Computed values

Compound  Space group  Case  Functional  Remark  Result
wurtzite ZnO  P6_3mc  N(i) defect, charge +1, spin 1, about Cs symmetry, nucleus: Zn with 3 O at 1.92 to 1.93 Å and 1 N at 2.07 Å, 2.07 Å from the atom with the most spin, mean of 2 alike  HSE06 hybrid DFT  -  quadrupole coupling constant of ⁶⁷Zn 37.2 MHz; asymmetry parameter η 0.09; site spin magnetisation (Voronoi-cell integration) 0.049 electrons; l = 0 projected spin population in the atom's PAW sphere 0.002 electrons; local p-channel spin population (PAW-sphere projection) 0.021 electrons; d-projected spin magnetization within the atom's PAW sphere 0.025 electrons
ZnGaInO4  P2/m  N(O)–Zn(Ga) center, Ga and Zn ordered in rows, charge +1, spin 1/2, on the O site with 2 Ga and 2 Zn at a mean 1.99 Å, about Cs symmetry, nucleus: Zn with 4 O at 1.91 to 2.01 Å, part of the defect, 3.16 Å from the atom with the most spin  r²SCAN on HSE06 geometries  this charge is never the stable one  quadrupole coupling constant of ⁶⁷Zn 10.0 MHz; site spin magnetisation (Voronoi-cell integration) 0.000 electrons
diamond cubic Si  -  Zn(Si)–C(i) center, charge -1, spin 1/2, about C2v symmetry, nucleus: Zn with 1 C at 1.94 Å and 2 Si at 2.29 Å, part of the defect, 1.94 Å from the atom with the most spin  HSE06 hybrid DFT  a lower, rearranged state exists  quadrupole coupling constant of ⁶⁷Zn 71.9 MHz; asymmetry parameter η 0.06; site spin magnetisation (Voronoi-cell integration) 0.007 electrons; l = 0 projected spin population in the atom's PAW sphere -0.005 electrons; local p-channel spin population (PAW-sphere projection) -0.005 electrons; d-projected spin magnetization within the atom's PAW sphere 0.020 electrons